According to r2SCAN+rVV10, a neutral S vacancy in Li2Pb2S3 in C2/m has a change of the net moment by a vacancy of 0.00 μB. According to r²SCAN, neutral Vac_N in LiTi₇N₈ in Pmmm, no. 47 has a change of the net moment by a vacancy of 0.00 μB. According to r²SCAN, a neutral N vacancy in Hf3SiN2 in P63/mmc has a change of the net moment by a vacancy of 0.00 μB. According to r²SCAN, neutral Vac_O in ordered Hf₀.₈₇₅Zr₀.₁₂₅O₂ in P1̄, no. 2 has a change of the net moment by a vacancy of 0.00 μB. According to r²SCAN, neutral Vac_Se in InGeSe in R3̄m, no. 166 has a change of the net moment by a vacancy of 0.00 μB. According to r²SCAN, neutral Vac_O in Sr₂DyRuO₆ in P2₁/c, no. 14 (remark: 4f moments left out) has a change of the net moment by a vacancy of 1.01 μB. At the r2SCAN+rVV10 level, a neutral Zr vacancy in vacancy-ordered double perovskite Tl2ZrCl6 in Fm-3m shows a change of the net moment by a vacancy of 0.00 μB. At the r²SCAN level, neutral Vac_O in KBiO₂ in C2/c, no. 15 shows a change of the net moment by a vacancy of 0.00 μB. At the r2SCAN+rVV10 level, neutral Vac_Te in TaTe₂Cl₆ in P1̄, no. 2 shows a change of the net moment by a vacancy of 0.00 μB. At the r²SCAN level, neutral Vac_Pt in Li₄Pt₃Si in R32, no. 155 shows a change of the net moment by a vacancy of 0.00 μB. According to r²SCAN, neutral Vac_Fe in Mn₂Fe₅Al in P4/mmm, no. 123 has a change of the net moment by a vacancy of -1.87 μB. According to r²SCAN, neutral Vac_N in Na₃BN₂ in P2₁/c, no. 14 has a change of the net moment by a vacancy of 0.00 μB. At the r²SCAN level, neutral Vac_Cu in Ba₂Pt₅Cu₅ in Pmmm, no. 47 shows a change of the net moment by a vacancy of 0.00 μB. At the r²SCAN level, a neutral Mg vacancy in Mg8Au6Al in R-3 shows a change of the net moment by a vacancy of 0.00 μB. At the r2SCAN+U level, neutral Vac_O in NiGeO₂ in P2₁, no. 4 shows a change of the net moment by a vacancy of 0.00 μB. According to DFT-LDA, neutral Vac_Ni in CaNi₂Si in P6₃/mmc, no. 194 has a change of the net moment by a vacancy of 0.00 μB. According to r2SCAN+rVV10, neutral Vac_In in BiInTe₂ in R3̄m, no. 166 has a change of the net moment by a vacancy of 0.00 μB. At the r²SCAN level, neutral Vac_N in Hf₂SnN MAX phase shows a change of the net moment by a vacancy of 0.00 μB. At the r²SCAN level, a neutral N vacancy in Sc3Zr2N4 in C2/m shows a change of the net moment by a vacancy of 0.00 μB. According to r²SCAN, neutral Vac_O in rutile HfO₂ has a change of the net moment by a vacancy of 0.00 μB. At the r²SCAN level, neutral Vac_Ge in Gd₂GeO₅ in P2₁/c, no. 14 shows a change of the net moment by a vacancy of 2 μB. According to r²SCAN, neutral Vac_Ag in Ag₂HgGeSe₂S₂ in C2, no. 5 has a change of the net moment by a vacancy of 0.00 μB. At the r2SCAN+rVV10 level, neutral Vac_Hg in LiHg₂AlSe₄ in I4̄, no. 82 shows a change of the net moment by a vacancy of 0.00 μB. According to r2SCAN+U, neutral Vac_Mn in PbMn₂F₆ in Pnma, no. 62 has a change of the net moment by a vacancy of 3 μB.